Calculated properties

According to RPBE, diffusion of the Si vacancy along the (101) twin boundary in C54 TiSi2 (conventional cell with a the shortest and c the longest edge) (remark: not checked against measurements) has a segregation energy from the same defect in bulk TiSi2 (negative if bound) of -1.28 eV.
According to RPBE+D4, diffusion of the Ti self-interstitial along the coincidence interface of C54 TiSi2(001) with two sheets of graphene (matched at 1:4 surface cells, rotated by 0.1°, graphene strained by -2.8% and -3.4%, with a the shortest axis and c the longest) (remark: the same calculation in r2SCAN missed its lab check; an idealized interface; the defect's lowest form includes an antisite, and might come apart; its dispersion energy is unsure) has a segregation energy from the same defect in bulk TiSi2 (negative if bound) of -3.86 eV.